Computed values

compound & space group & system & functional & remark & result & experimental value \\
\hline
AlB2 & P6/mmm & -1% uniaxial strain along [1-100] & r2SCAN & - & unit-cell parameter c 3.266 angstrom; crystal density 3.208 g/cm3; mean NN distance 1.931 angstrom; minimum first-shell coordination distance d_min of B 1.714 angstrom; longest B bond length in the first coordination shell 1.726 angstrom; avg. transverse strain εT 0.069 % & unstrained AlB2 (C32, P6/mmm): a = 3.005, c = 3.257 Å; unstrained AlB2 (P6/mmm): density = 3.19 g/cm³ (298 K) \\
ZrCo2Al & P4/mmm, No. 123 & ordered P4/mmm structure with 67% unlike-atom pairs & PBEsol & - & average DOS within approximately ±0.4 eV of the Fermi level 0.634 states/eV per atom; spin polarisation of the electronic states near the Fermi level 14.30 %; highest spin moment of any atom 0.410 Bohr magnetons; energy relative to the Fm-3m ordering 92.86 meV/atom & - \\
In4NPSb2 & P3m1, No. 156 & - & PET-MAD-S 1.6 (machine-learned potential) & - & bulk modulus K 57 GPa & - \\
C4H9NO2Se & P-1 & - & HSE06+D3 & - & calculated band gap 5.13 eV & - \\
Li14Mn2O9 & P-3, No. 147 & under biaxial strain of +2% in the (0001) plane & MACE-MPA-0+D3(BJ) (machine-learned potential) & - & volume 9.6 A^3/atom & - \\
Na2UF8 & I4/mmm & - & PBEsol+U+SOC & - & reciprocal of the direction-averaged inverse hole effective mass 4.363 m_e & - \\
KNa2P & R3m & - & LDA & doubtful: it includes the strain energy of another functional's geometry & ΔHf -0.29 eV per atom & - \\
CoAl2SO8 & Cmmm, No. 65 & under biaxial strain of +1.6% in the (001) plane & PBEsol & - & net magnetization 0.08 μB/atom & - \\